Calculated properties

With PBEsol, we obtain for ordered Mg0.75Zn0.25O (Pm-3m) a cell volume per atom of 9.5 Å³ per atom. With PET-OMat-S+D3(BJ) (machine-learned potential), we obtain for Bi2InSbTe6 (Cm) a cell volume per atom of 32.4 Å³ per atom.